Simulation summary

AlSn3Ca2 (#8)
functional: HSE06
mean density of states in a window of roughly ±0.2 eV centred on EF: 0.399 states/eV per atom